First-principles data

* C dangling bond (backed by three Si, a C adatom over a second-layer C) with added F near the interface of SiO2 on the polar faces of 4H-SiC (model 2), 0.4 Å into the amorphous SiO2 from interface 1, the Si face (0001) of 4H-SiC against SiO2: HSE06 (remark: one site in one model; shallow levels aren't counted; a lower structure may be missing) stable charge state across the 4H-SiC band gap 0.00 e